Q: What does r²SCAN give for a neutral S vacancy in Cd2Hg2SSe3 (space group P3m1) (32-atom cell)?
A: The average outward displacement of the defect's nearest neighbors is -0.107 Å and the largest host-atom relaxation distance is 1.242 Å.

Task: estimate the r²SCAN result for the (101) tetragonal Sc3CuAl2 surface (space group P4/mmm, #123) (15.3 Å thick).
Answer: E_surf 1.65 J/m2

Q: What does MACE-MPA-0 (machine-learned potential) give for tetragonal MoIr3Al2 (space group P4/mmm, #123)?
A: The Hill-averaged shear modulus GH is 147.9 GPa, the VRH-averaged elastic modulus E is 380.1 GPa, the elastic modulus C11 is 568.1 GPa, the elastic modulus C12 is 159.6 GPa, the elastic modulus C13 is 220.8 GPa and the elastic modulus C33 is 357.2 GPa.

Q: What does r²SCAN give for a Cl-for-O substitution (next to 2 Ir and 1 W) in orthorhombic IrWO5 (space group Amm2, #38) (1 of 20 replaced) (remark: doubtful: the cells may differ in a second way, such as a distortion that only some of them made, so their differences needn't come from the stated change)?
A: The avg. dopant–NN distance (3 neighbors) is 2.392 Å.